BaCd2S3 (Cmmm, orthorhombic); RPBE; volume: 30.3 A^3/atom